{"formula": "Cu12Ga3Ge", "sg": "Pmm2", "case": "(010) surface, slab: large", "xc": "BEEF-vdW, on RPBE's structures", "COOH adsorption energy (BEEF-vdW) [eV]": -0.11, "HCOO adsorption energy (BEEF-vdW) [eV]": -1.04, "BEEF-vdW adsorption energy of COOH relative to that of HCOO [eV]": 0.93}
{"formula": "bcc gold(211) surface", "xc": "BEEF-vdW, on RPBE's structures", "COOH adsorption energy (BEEF-vdW) [eV]": 0.01, "BEEF-vdW adsorption energy of COOH relative to that of HCOO [eV]": 0.37, "HCOO adsorption energy (BEEF-vdW) [eV]": -0.36}
{"formula": "Li₂MgIn(110) surface", "sg": "Fm-3m", "xc": "BEEF-vdW, on RPBE's structures", "COOH adsorption energy (BEEF-vdW) [eV]": -1.24, "BEEF-vdW adsorption energy of COOH relative to that of HCOO [eV]": 1.70, "HCOO adsorption energy (BEEF-vdW) [eV]": -2.95}
{"formula": "Cu4SnGe", "sg": "Cmcm", "case": "(150) surface", "xc": "BEEF-vdW, on RPBE's structures", "COOH adsorption energy (BEEF-vdW) [eV]": -0.05, "BEEF-vdW adsorption energy of COOH relative to that of HCOO [eV]": 0.92, "HCOO adsorption energy (BEEF-vdW) [eV]": -0.97}
{"formula": "MnFe₃Al₄(110) surface", "sg": "I4/mmm", "case": "slab: large", "xc": "BEEF-vdW, on RPBE's structures", "COOH adsorption energy (BEEF-vdW) [eV]": -1.17, "HCOO adsorption energy (BEEF-vdW) [eV]": -1.80, "BEEF-vdW adsorption energy of COOH relative to that of HCOO [eV]": 0.63}